Task: estimate the transition-state theory on rev-vdW-DF2//r2SCAN+rVV10 (no better than guessing on published processes) result for the initial uptake of bis(ethylcyclopentadienyl)ruthenium after the inhibitor trimethylamine (100 Pa; a layer with a one-molecule gap in each cell wherever it stays) on bare Ru(0001) vs. methylated amorphous SiO2 standing in for SiOCH, σ(Si-CH3) = 2.8 nm⁻², σ(OH) = 1.4 nm⁻² (at 10 Pa precursor) (remark: this method missed its lab check on sticking probabilities; first steps on ideal surfaces, not a film's selectivity; one patch of a glass that a learned potential made; the limits are for a further step that takes 1 s or no time; the slab may have a lower form; this approach missed its lab check on selectivity; uptake on Ru(0001) may be too high; uptake on SiOCH may be too high).
Answer: lower limit of log10 of the uptake rate on Ru(0001) over that on SiOCH (150 °C) 19.0 and upper limit of log10 of the uptake rate on Ru(0001) over that on SiOCH (150 °C) 22.0